Simulation summary

With HSE, we obtain for interstitial O near the Al2O3/Al0.25Ga0.75N(0001) interface (0.5 Å into the Al0.25Ga0.75N from interface 1, the Ga face, (0001), of Al0.25Ga0.75N against Al2O3, bonded to 1 Al + 3 Ga at charge +2, bonded to 1 Al + 2 Ga at charge -2) (remark: one site in one model; a metastable level; includes a wider rearrangement of the stack; its depth differs with its charge; this method missed its lab check; includes rebonding) a position of the vertical -1 → 0 level above the top of the valence band of Al0.25Ga0.75N of 0.32 eV, a relaxation energy after the vertical transition from charge -1 to 0 of 2.97 eV and a mass-weighted displacement ΔQ between charge states 0 and -1 of 11.0 amu^½ Å.